| crystal | space group | system | method | vacancy-induced Δμ_tot [Bohr magnetons] |
|---|---|---|---|---|
| PdZnIn | Pnma | neutral Zn vacancy (VZn) | r2SCAN meta-GGA | 0.00 |
| ordered ZnSnAs₁.₅P₀.₅ | C2 | neutral Zn vacancy (VZn) | r2SCAN+rVV10 | 0.00 |
| Nb₁₀C₇ | C2/m | neutral C vacancy (VC) | r2SCAN meta-GGA | 0.00 |
| CsNaCdS₂ | I4̄m2 | neutral S vacancy (VS) | HSE06 hybrid DFT | 0.00 |
| ordered ZnSiAs₀.₅P₁.₅ | C2 | neutral Zn vacancy (VZn) | r2SCAN meta-GGA | 0.80 |
| NbMo₂O₈ | C2/m | neutral O vacancy (VO) | r2SCAN+rVV10 | 0.80 |
| Tl₂Cu₂GeTe₄ | Ibam | neutral Cu vacancy (VCu) | r2SCAN meta-GGA | 0.00 |
| ZrTeS | P3̄m1 | neutral S vacancy (VS) | r2SCAN+rVV10 | 2.1 |
| chalcopyrite AgAlSe₂ | I4̄2d | neutral Se vacancy (VSe) | HSE06 hybrid DFT | 0.00 |
| ordered AgGaSe₁.₅S₀.₅ | C2 | neutral S vacancy (VS) | HSE06+D3 | 0.00 |
| Sc₃Ag₄Al₄ | Immm | neutral Al vacancy (VAl) | r2SCAN meta-GGA | 0.00 |
| Sr₃MoN₄ | Pbca | neutral N vacancy (VN) | r2SCAN meta-GGA | 1 |